Computed values

PBEsol run on Nb4VRu (space group P4/mmm) finished: elastic stiffness c33 = 319.3 GPa, elastic stiffness c44 = 41.88 GPa, Drude plasma energy ħω_p averaged over directions = 6.154 eV, ab-plane unscreened plasma frequency = 6.660 eV, c-axis Drude plasma frequency = 4.990 eV, orientationally averaged ρλ figure of merit = 7.491 10⁻¹⁶ Ω m²
RPA@r2SCAN run on CuAgGaBO4 (space group I-4) finished: formation energy = -1.5 eV atom⁻¹
r2SCAN run on MgIn2SnN4 (space group I-42m) finished: lowest zone-center optical phonon frequency (negative if imaginary) = 137.4 cm-1
r2SCAN+rVV10 run on CoSi2 (space group I4/mcm) finished: density of electronic states g(E) within roughly 0.2 eV on either side of the Fermi level = 0.318 states/eV per atom
PBEsol run on Ga2AlBAs4 (space group R3m) finished: lowest zone-center optical phonon frequency (negative if imaginary) = 51.81 cm-1, κl,avg (300 K) = 18.42 W/mK, lattice thermal conductivity perpendicular to the c axis at 300 K = 19.86 W/mK, mean κ_lat of the monoisotopic crystal at T = 300 K = 18.71 W/mK
PET-OMat-S (machine-learned potential) run on Sc2NbZn (space group P4/mmm), -3.6% biaxial strain in the (100) plane finished: lowest zone-center optical phonon frequency (negative if imaginary) = 117.6 cm-1
PBEsol+DMFT run on Zr2NbCo6Sn3 (space group Immm) finished: largest paramagnetic-state d-shell local moment at long times = 0.638 Bohr magnetons, max. instantaneous d moment = 1.695 Bohr magnetons, m*/m_band = 2.141
PBEsol run on antiperovskite Sr3SnO (space group Pm-3m), +1.6% uniaxial strain along [001] finished: computed E_gap = 0.0 eV
PET-OMAD-S+D3(BJ) (machine-learned potential) run on BaSr2CaSe4 (space group P2/m), -1% uniaxial strain along [100] (remark: without LO-TO splitting) finished: highest Γ-point phonon frequency = 192 cm-1
LDA run on MgCoGe (space group P4/nmm), +1.5% biaxial strain in the (001) plane finished: density of electronic states g(E) within roughly 0.2 eV on either side of the Fermi level = 0.718 states/eV per atom, strain energy Es = 3.865 meV/atom, average in-plane stress (tensile positive) = 2.568 GPa
PET-MAD-S 1.6 (machine-learned potential) run on Zn3Te2O (space group Cmc21) finished: κl,avg (300 K) = 6.328 W/mK, mean κ_lat of the monoisotopic crystal at T = 300 K = 6.505 W/mK
PBEsol run on K4Ba4As3P (space group P-43m) finished: formation energy = -0.7 eV atom⁻¹